{"formula": "TlSO2Cl", "sg": "P21", "xc": "DFT-HSE06", "theoretical energy gap [eV]": 3.49}
{"formula": "C14H19NO", "sg": "Pc", "xc": "r2SCAN+rVV10", "Pugh's ratio B/G": 2.85, "P-wave velocity V_P [km s⁻¹]": 3.87, "transverse speed of sound [km s⁻¹]": 1.89, "v_m [km s⁻¹]": 2.13, "Debye temp. [K]": 314, "minimum lattice thermal conductivity [W/m·K]": 1.0}
{"formula": "SrNi2IrGa4", "sg": "R-3m", "xc": "DFT-r2SCAN", "formation energy [eV per atom]": -0.43}
{"formula": "Gd3 Ni2", "sg": "#12", "xc": "DFT-r2SCAN", "width of the hyperbolic region [eV]": 0.00, "mean imaginary dielectric constant ε₂ due to interband transitions at wavelengths of 800 to 2500 nm": 36}
{"formula": "Er3Ni7B2", "sg": "P63/mmc", "xc": "DFT-r2SCAN", "Er 5d partial density of states at the Fermi level per eV per Er atom": 0.42, "Ni 3d partial density of states at the Fermi level per eV per Ni atom": 0.41, "B 2p partial density of states at the Fermi level per eV per B atom": 0.29}
{"formula": "Cu1 In1 P2 Sr1", "sg": "#12", "xc": "DFT-r2SCAN", "energy offset between the first and second valence bands [eV]": 0.36}
{"formula": "As1 Co1 Hf1 Zr1", "sg": "#11", "xc": "DFT-r2SCAN", "elastic tensor component C46 [GPa]": 6.5}
{"formula": "H6 Hf1 Rb2", "sg": "#40", "xc": "DFT-r2SCAN", "shortest Hf–H distance [angstrom]": 1.91, "nearest-neighbour H–H distance [angstrom]": 2.10, "shortest Rb–H distance [angstrom]": 2.71}
{"formula": "Bi2 Ge3 S6", "sg": "#160", "xc": "DFT-HSE06", "theoretical SOC-corrected band gap [eV]": 0.00}
{"formula": "C4H6S3", "sg": "#14", "xc": "r2SCAN+rVV10", "theoretical energy gap [eV]": 2.56}
{"formula": "Ho1 Rb2 Tb1 Te4", "sg": "#10", "xc": "r2SCAN+rVV10", "occupation n_5p per Te atom": 4.8, "VBM-referenced center of mass of the occupied Te 5p partial DOS [eV]": -1.71}
{"formula": "Ca1 Cu1 Ga1", "sg": "#62", "xc": "DFT-r2SCAN", "average Bader volume per Ca atom [Å³]": 14.0, "average Bader volume per Cu atom [Å³]": 20.9, "average Bader volume per Ga atom [Å³]": 23.1}